First-principles data

[LDA] Pb2TiSnO6 (#99): reciprocal of the direction-averaged inverse hole effective mass = 0.629 mₑ
[HSE03] ordered W0.5Mo0.5S2, 2D form, +3% in-plane uniaxial strain perpendicular to the shortest lattice vector: E_vac − E_VBM = 6.14 eV
[GGA-PBE] Na2CdGe (F-43m), on the lattice of Na2CdPb: average nearest-neighbor distance = 3.250 Å, average distance from the Ge site to its 8 nearest neighbors = 3.250 Å
[MACE-MPA-0 (machine-learned potential)] Nb2Ir3Co3 (#115): bulk modulus = 287 GPa
[rVV10] PbSnCl6 (#51): calculated band gap = 0.00 eV
[PBE+D3(BJ)] Bi2Te (#129), pressurized to 1 GPa: a-axis lattice constant = 3.883 Å, c-axis lattice parameter = 11.68 Å, mass density = 10.29 g cm⁻³, average nearest-neighbor distance = 3.222 Å, minimum first-shell coordination distance d_min of Te = 3.184 Å, distance from Te to its farthest first-shell neighbor = 3.184 Å
[GGA-PBE] spinel CdRh2O4 (remark: doubtful): mean high-frequency relative permittivity = 9.664, mean long-wavelength refractive index = 3.109
[GGA-PBE] In2Ga3AlN6 (#156): reciprocal of the direction-averaged inverse hole effective mass = 0.401 mₑ
[LDA] AgGaSSe (#9): reciprocal of the direction-averaged inverse hole effective mass = 0.224 mₑ
[SevenNet-0 (machine-learned potential)] Hf6C5 (#12): min. optical phonon freq. at Γ (imag. as negative) = 119.7 cm^-1
[GGA-PBEsol] cubic calcium hafnium oxide: electron effective mass m* = 0.50 mₑ
[GGA-PBEsol] PtRhAl4 (P4/mmm), +4.5% uniaxial strain along [100], other dimensions held: average DOS within approximately ±0.2 eV of the Fermi level = 0.425 states/eV per atom, applied uniaxial stress (σ > 0 for tension) = 9.774 GPa
[MEAM (force field)] CoCu (#25) (remark: without LO-TO splitting): highest phonon wavenumber at q = 0 (without LO–TO splitting) = 259 cm^-1
[GGA-PBE] TiWSn4 (#43): average DOS within approximately ±0.4 eV of the Fermi level = 0.573 states/eV per atom
[r²SCAN] ordered Na0.5Li0.5Te0.25Se0.75 (#156): calculated band gap = 0.40 eV
[GGA-PBEsol] PbSi2C3 (#156), pressurized to 3 GPa: min. optical phonon freq. at Γ (imag. as negative) = 102.4 cm^-1
[GGA-PBEsol] CoLaScO4 (#107): average DOS within approximately ±0.2 eV of the Fermi level = 0.229 states/eV per atom, maximum local spin moment = 0.912 Bohr magnetons
[GGA-PBEsol] YSc2InN4 (#119), uniaxial [001] strain of -1%: min. optical phonon freq. at Γ (imag. as negative) = 136.4 cm^-1
[GGA-PBE] PbZnTe2 (#140), pressurized to 2 GPa: a-axis lattice constant = 7.910 Å, c-axis lattice parameter = 7.061 Å, mass density = 7.934 g cm⁻³, average nearest-neighbor distance = 2.875 Å, minimum first-shell coordination distance d_min of Te = 2.703 Å, distance from Te to its farthest first-shell neighbor = 2.703 Å
[LDA] TaTiSi2 (#65): average volume per atom = 14.5 A^3/atom
[GGA-PBEsol] ordered Cd0.75Zn0.25Se (#7): electron effective mass m* = 0.06 mₑ
[GGA-PBE] Li2H2SbCl (#6): reciprocal of the direction-averaged inverse hole effective mass = 0.466 mₑ
[LDA] ordered CoPdSi0.5Ge0.5 (#156), uniaxial [0001] strain of -0.75%: calculated band gap = 0.00 eV
[PET-MAD-S 1.6+D3(BJ) (machine-learned potential)] AlB3N4 (#44), pressurized to 6 GPa: average volume per atom = 9.2 A^3/atom
[GGA-PBEsol] SnSi2 (#191): average volume per atom = 19.5 A^3/atom
[r²SCAN] ordered Si0.5Sn0.5 (#156), +3% equibiaxial strain in (0001): average DOS within approximately ±0.2 eV of the Fermi level = 0.110 states/eV per atom
[HSEsol] Al2SeS, sheet: calculated minimum vertical band gap = 3.441 eV
[PW91] TaO2H (#123), same cell size and shape as TaO2F: calculated band gap = 1.58 eV
[PW91] W4N3 (#139), same cell size and shape as Nb4N3: average DOS within approximately ±0.2 eV of the Fermi level = 0.855 states/eV per atom
[GGA-PBEsol] In5GaAs2P4 (#1), uniaxial [010] strain of -3%: electron effective mass m* = 0.04 mₑ
[GGA-PBEsol] Ta2CP (#194): average volume per atom = 13.2 A^3/atom
[GGA-PBEsol] NaFeO2 (R-3m), +0.8% uniaxial strain along [0001]: net magnetization = 0.25 μB per atom